| compound | symmetry | system | functional | result | measured |
|---|---|---|---|---|---|
| Co<sub>3</sub>F<sub>7</sub>Li<sub>3</sub>O | Cm | - | PBE+U | lattice parameter a 10.36 angstrom; b-axis lattice constant 6.105 angstrom; c-axis lattice parameter 6.011 angstrom; angle between the a and c axes of the conventional cell 124.6 deg | - |
| tantalum silicide (Ta<sub>2</sub>Si) | I4/mcm | - | DFT-PBEsol | density 13.63 g/cm^3; nearest-neighbor distance averaged over all atoms 2.587 angstrom; lattice parameter a 6.141 angstrom; c-axis lattice parameter 5.038 angstrom; mean bond length between the Si site and its 10 nearest neighbours 2.601 angstrom | density = 13.54 g/cm³ (tetragonal, theoretical density), a = 6.157, c = 5.04 Å (CuAl2 type) |
| thortveitite-type Ge<sub>2</sub>In<sub>2</sub>O<sub>7</sub> | C2/m | +1.6% uniaxial strain along [100] | DFT-PBE | electron effective mass m* 0.23 m₀ | - |
| calcium lanthanum vanadium oxide (Ca<sub>3</sub>LaVO<sub>6</sub>) | C2/c | - | PBE+U | V/N 13.7 Å³ per atom | - |